amorphous InGaZnO4 (cooled at 3 K/ps), Ga atom (bonded to 4 O at 1.82 to 1.87 Å), defect-free, quenched sample 2 | r2SCAN with semicore states (remark: such values missed their lab check; a learned potential made the glass) | quadrupole coupling C_Q of ⁷¹Ga 13.3 MHz
amorphous mixed oxide of indium, gallium and zinc in the atomic proportions 2:2:1, Ga atom (bonded to 4 O; 3.51 Å from the defect) at interstitial H (charge -1; as H on metal; nearest metals In at 1.7 Å, In at 3.1 Å, In at 3.2 Å, Ga at 3.4 Å and Ga at 3.5 Å) | HSE06 on r2SCAN geometries (remark: such values missed their lab check; a learned potential made the glass; usually not the lowest form at this charge; includes a lasting rearrangement of the glass) | quadrupole coupling C_Q of ⁷¹Ga -13.1 MHz
non-crystalline Ga$_2$O$_3$, Ga atom (bonded to 4 O; 3.72 Å from the defect) at an O vacancy holding one H (charge +1; as H on metal; the missing O was bonded to 3 Ga; nearest metals Ga at 1.7 Å, Ga at 1.9 Å, Ga at 2.1 Å, Ga at 3.3 Å and Ga at 3.4 Å) | r2SCAN (remark: such values missed their lab check; a learned potential made the glass) | quadrupole coupling C_Q of ⁷¹Ga 30.4 MHz | field-gradient asymmetry η 0.26
amorphous oxide of In and Ga in the atomic ratio 1:1, Ga atom (bonded to 6 O at 1.86 to 2.15 Å), melt-quench model no. 3, without defects | LAK on r2SCAN geometries (remark: such values missed their lab check; a learned potential made the glass) | quadrupole coupling C_Q of ⁷¹Ga -24.0 MHz